compound & symmetry & method & energy of formation [eV/atom] \\
\hline
monoclinic SnGe$_2$SiO$_8$ & P2, monoclinic & PBE & -1.77 \\
ThCr2Si2-type Pd$_2$BaAs$_2$ & - & PBEsol & -0.76 \\